1. Sn3GeSi2N8 (space group No. 6), +3% (001) biaxial strain, out-of-plane dimension fixed: DFT-PBEsol (remark: doubtful) hole mass (harmonic mean over directions) 1.472 m_e, energy relative to the unstrained cell 21.33 meV/atom
2. BaMg2P2 (space group P-3m1): DFT (LDA) hole mass (harmonic mean over directions) 0.331 m_e
3. silicon(IV) oxide (SiO2) (space group No. 227), at 1.5 gigapascals: WC (remark: doubtful) hole mass (harmonic mean over directions) 1.543 m_e
4. Pb2GeSe3 (space group P-3m1): SCAN (remark: doubtful: the gap is so narrow that the bands may be inverted) hole mass (harmonic mean over directions) 0.084 m_e
5. KNaCr2Se4 (space group No. 12), magnetic ordering: ferromagnetic: DFT-PBEsol (remark: doubtful) hole mass (harmonic mean over directions) 2.314 m_e
6. HfSiC2 (space group No. 156): optB88-vdW hole mass (harmonic mean over directions) 0.823 m_e
7. GeSb2SeTe3, two-dimensional crystal, biaxially strained in plane by -2.4%: RPBE hole mass (harmonic mean over directions) 0.248 m_e
8. Ge3Si3N8 (space group No. 44), under biaxial strain of +2.25% in the (100) plane: DFT-r2SCAN hole mass (harmonic mean over directions) 0.771 m_e, energy relative to the unstrained cell 18.32 meV/atom, mean in-plane stress, positive in tension 14.30 GPa